Calculations on WLu2O6 (space group P2/c) with GW (G0W0 from r2SCAN) yield a calculated band gap of 5.18 eV.
With DFT-r2SCAN, we obtain for Zn2NiMg2 (space group C2/c) a calculated band gap of 0.00 eV.
With DFT-HSE06, we obtain for ReTlF6 (space group R-3m) a calculated band gap of 1.81 eV.
Calculations on sodium tetrachloroferrate (space group P2_12_12_1) with DFT-HSE06 yield a calculated band gap of 3.62 eV.
Calculations on sodium trititanate (space group P2_1/m) with DFT-HSE06 yield a calculated band gap of 4.81 eV. Experiment gives it an optical gap of 3.7 eV (pristine, undoped, UV-vis diffuse reflectance).
With DFT-HSE06, we obtain for Pa2AgLiS6 (space group R3) a calculated band gap of 2.07 eV.
Calculations on Ba3Ge2As4 (space group C2/c) with DFT-HSE06 yield a calculated band gap of 0.34 eV.
Calculations on C10H8Cl2CoN2 (space group P-1) with DFT-HSE06 yield a calculated band gap of 3.25 eV.